When In3P2As (No. 44) is calculated with PET-OMat-S (machine-learned potential), the GH is 29.69 GPa and the Young's modulus E in the Hill approximation is 75.29 GPa. We ran GGA-PBE on GaInCu2O4 (No. 164) (ε_biax = -2.4% in the (0001) plane) (remark: without LO-TO splitting) and found that its highest optical phonon frequency at Γ is 699 cm^-1. When CdGaInO4 (No. 160) (lattice fixed to that of InGaZnO4) is calculated with revPBE, the calculated E_gap is 1.23 eV. We ran r²SCAN on CrVTi4C4 (No. 12) and found that its near-Fermi-level density of states (DOS, window half-width ≈ 0.2 eV) is 0.577 states/eV per atom. We ran r²SCAN on a nanosheet of NiMnSSe (remark: doubtful) and found that its work function φ is 4.23 eV. When VMo2NbS8 (No. 187) is calculated with PBE+D3(BJ), the volume per atom is 17.4 Å³ per atom. When a nanosheet of ordered MoSe1.75S0.25 (both in-plane lattice constants changed by +1%) is calculated with GGA-PBE, the conduction-band effective mass is 0.52 mₑ. We ran GGA-PBE on Al2B3N4P (No. 44) and found that its a-axis lattice constant is 2.908 angstrom, its b-axis length is 2.915 angstrom, its lattice parameter c is 21.00 angstrom, its crystallographic density Dx is 3.235 g/cc and its mean nearest-neighbour (NN) spacing is 1.760 angstrom.